First-principles data

non-crystalline Ga-Zn oxide of metal composition Ga:Zn = 1:1, O atom (bonded to 1 Ga and 3 Zn; 3.84 Å from the defect) at interstitial H (charge -1; as a hydroxyl; nearest metals Ga at 2.3 Å, Zn at 2.4 Å, Zn at 2.6 Å, Zn at 2.7 Å and Zn at 2.9 Å) by r²SCAN (remark: not checked against measurements; a learned potential made the glass; metals trap two of the electrons; without the cell's charged background, about 0.2 eV higher per unit of positive charge; with the core hole its sign may differ) => O 1s XPS binding energy shift (initial-state approximation) referenced to the mean of all O sites in the defect-free film 0.29 eV, initial-state O 1s core-level shift (CLS) from the same atom's binding energy in the pristine structure 0.13 eV
a-InGaZnO₄ at a low density of 5.53 g/cm³, O atom (bonded to 1 Ga and 3 Zn; 3.49 Å from the defect) at interstitial H (charge +1; as a hydroxyl; nearest metals Zn at 2.4 Å, Ga at 2.7 Å, Zn at 2.8 Å, Ga at 2.8 Å and Zn at 2.9 Å) by r²SCAN (remark: not checked against measurements; a learned potential made the glass; without the cell's charged background, about 0.2 eV higher per unit of positive charge; with the core hole its sign may differ) => O 1s XPS binding energy shift (initial-state approximation) referenced to the mean of all O sites in the defect-free film 0.01 eV, initial-state O 1s core-level shift (CLS) from the same atom's binding energy in the pristine structure 0.49 eV
non-crystalline In-Zn oxide of metal composition In:Zn = 1:2, O atom (bonded to 2 In and 2 Zn; 3.72 Å from the defect) at an O vacancy holding one H (charge -1; as H on metal; the missing O was bonded to 4 Zn; nearest metals Zn at 1.6 Å, Zn at 1.6 Å, Zn at 1.8 Å, Zn at 2.1 Å and Zn at 3.3 Å) by r²SCAN (remark: not checked against measurements; a learned potential made the glass; it may ionize in a larger cell; metals trap two of the electrons, and in HSE06 such forms are almost never as stable as charge +1; without the cell's charged background, about 0.2 eV higher per unit of positive charge; with the core hole its sign may differ) => O 1s XPS binding energy shift (initial-state approximation) referenced to the mean of all O sites in the defect-free film -0.08 eV, initial-state O 1s core-level shift (CLS) from the same atom's binding energy in the pristine structure -0.02 eV
non-crystalline In-Zn oxide of metal composition In:Zn = 2:1, O atom (bonded to 2 In and 2 Zn; 3.57 Å from the defect) at interstitial H (charge +1; as a hydroxyl; nearest metals Zn at 2.4 Å, In at 2.6 Å, In at 2.8 Å, In at 2.9 Å and In at 3.0 Å) by r²SCAN (remark: not checked against measurements; a learned potential made the glass; the structure isn't a minimum in HSE06; without the cell's charged background, about 0.2 eV higher per unit of positive charge; with the core hole its sign may differ) => O 1s XPS binding energy shift (initial-state approximation) referenced to the mean of all O sites in the defect-free film 0.50 eV, initial-state O 1s core-level shift (CLS) from the same atom's binding energy in the pristine structure 0.21 eV
non-crystalline Ga-Zn oxide of metal composition Ga:Zn = 5:1, O atom (bonded to 3 Ga; 3.85 Å from the defect) at an O vacancy with one H 3.9 Å away (charge +1; as H on metal; the missing O was bonded to 3 Ga; the metals nearest to the vacant site are Ga at 1.8 Å, Ga at 2.1 Å, Ga at 2.4 Å, Ga at 2.9 Å and Ga at 3.2 Å) by r²SCAN (remark: not checked against measurements; a learned potential made the glass; without the cell's charged background, about 0.2 eV higher per unit of positive charge; with the core hole its sign may differ) => O 1s XPS binding energy shift (initial-state approximation) referenced to the mean of all O sites in the defect-free film -0.15 eV, initial-state O 1s core-level shift (CLS) from the same atom's binding energy in the pristine structure 0.20 eV
non-crystalline In–Ga–Zn oxide with [In]:[Ga]:[Zn] = 3:1:2, O atom (neighbours Ga at 1.83 Å (which has 4 O), Zn at 1.90 Å (4 O), In at 2.15 Å (5 O); 3.08 Å from the defect) at interstitial H (charge -1; as H on metal; nearest metals Zn at 1.6 Å, Zn at 1.8 Å, Zn at 3.0 Å, Zn at 3.6 Å and Ga at 3.7 Å) by r²SCAN (remark: not checked against measurements; a learned potential made the glass; usually not the lowest form at this charge; includes a lasting rearrangement of the glass; without the cell's charged background, about 0.2 eV higher per unit of positive charge; with the core hole its sign may differ) => O 1s XPS binding energy shift (initial-state approximation) referenced to the mean of all O sites in the defect-free film 0.01 eV, initial-state O 1s core-level shift (CLS) from the same atom's binding energy in the pristine structure -0.58 eV
amorphous In-Ga-Zn oxide (In:Ga:Zn = 2:1:3), O atom (bonded to 2 Ga and 1 Zn; 3.15 Å from the defect) at an O vacancy holding one H (charge -1; as H on metal; the missing O was bonded to 3 In; nearest metals In at 2.1 Å, In at 2.6 Å, In at 2.6 Å, Ga at 2.6 Å and Ga at 3.1 Å) by r²SCAN (remark: not checked against measurements; a learned potential made the glass; the structure isn't a minimum in HSE06; it may ionize in a larger cell; metals trap two of the electrons, and in HSE06 such forms are almost never as stable as charge +1; without the cell's charged background, about 0.2 eV higher per unit of positive charge; with the core hole its sign may differ) => O 1s XPS binding energy shift (initial-state approximation) referenced to the mean of all O sites in the defect-free film -0.57 eV, initial-state O 1s core-level shift (CLS) from the same atom's binding energy in the pristine structure -0.01 eV
non-crystalline In-Ga oxide of metal composition In:Ga = 1:1, O atom (bonded to 3 In and 1 Ga; 2.89 Å from the defect) at interstitial H (charge -1; as a hydroxyl; nearest metals In at 2.4 Å, Ga at 2.4 Å, Ga at 2.5 Å, Ga at 2.8 Å and Ga at 3.1 Å) by r²SCAN (remark: not checked against measurements; a learned potential made the glass; it may ionize in a larger cell; metals trap two of the electrons, and in HSE06 such forms are almost never as stable as charge +1; without the cell's charged background, about 0.2 eV higher per unit of positive charge; with the core hole its sign may differ) => O 1s XPS binding energy shift (initial-state approximation) referenced to the mean of all O sites in the defect-free film 0.09 eV, initial-state O 1s core-level shift (CLS) from the same atom's binding energy in the pristine structure 0.33 eV